DFT results

crystal; symmetry; case; theory; remark; surface energy [J/m2]
trigonal CsBe₂SbF₈(01-12) surface; P-3, no. 147; -; r²SCAN+rVV10; -; 0.19
hexagonal TaNbN₂(10-12) surface; P-6, no. 174; -; DFT-r2SCAN; -; 2.53
Si2ON2; Cmc21; (221) surface; r²SCAN+rVV10; may be polar; 2.77
PdGeSe; Pca21; (021) surface; r²SCAN+rVV10; perhaps lowered by a distortion; 1.03